Calculated properties

## Sr6Si2NF (Fm-3m), holes
HSE06 + SOC results
Seebeck coefficient at 600 K (doping 1e+18 per cm³): 372 μV/K
Seebeck coefficient at 600 K (doping 1e+19 per cm³): 281 μV/K
Seebeck coefficient at 600 K (doping 1e+20 per cm³): 118 μV/K
Seebeck coefficient at 600 K (doping 1e+21 per cm³): 40 μV/K

## In2 Mg1 Te4 (I-4, No. 82), for T = 600 K
r2SCAN+rVV10 results
lattice thermal conductivity: 1.3 W/(m K)
isotopically pure lattice thermal conductivity: 1.3 W/(m K)
lattice thermal conductivity in 100 nm grains: 0.96 W/(m K)
lattice thermal diffusivity: 1.1 mm²/s
isochoric heat capacity: 1.17 MJ/(m³ K)
heat capacity weighted anharmonic linewidth percent of frequency: 2.9